When monoclinic Mo4STe7 [#8] is calculated with rev-vdW-DF2, the lattice parameter along the a axis is 28.60 Å, the cell length b is 3.486 Å, the unit-cell parameter c is 6.031 Å, the ρ_calc is 7.396 g cm⁻³, the average distance from each atom to its closest neighbor is 2.651 Å and the β angle of the conventional unit cell is 102.1 degrees.
We ran PBE on tetragonal Fe2IrNi5 [#139] (at 4 GPa) and found that its lattice parameter along the a axis is 5.049 Å, its unit-cell parameter c is 7.230 Å, its ρ_calc is 10.77 g cm⁻³, its average distance from each atom to its closest neighbor is 2.524 Å, its shortest Ir–neighbor distance in the first coordination shell is 2.524 Å and its distance from iridium to the furthest atom in its first coordination sphere is 2.540 Å.
When orthorhombic Mg2AuIn [#25] (-2% (010) biaxial strain) is calculated with PBE, the lattice parameter along the a axis is 3.392 Å, the cell length b is 4.581 Å, the unit-cell parameter c is 5.304 Å, the ρ_calc is 7.262 g cm⁻³, the average distance from each atom to its closest neighbor is 2.926 Å and the shortest In–neighbor distance in the first coordination shell is 2.982 Å.
We ran PBEsol on monoclinic Co2PtNi [#12] and found that its lattice parameter along the a axis is 8.435 Å, its cell length b is 2.593 Å, its unit-cell parameter c is 4.367 Å, its ρ_calc is 13.15 g cm⁻³, its average distance from each atom to its closest neighbor is 2.483 Å and its β angle of the conventional unit cell is 100.6 degrees.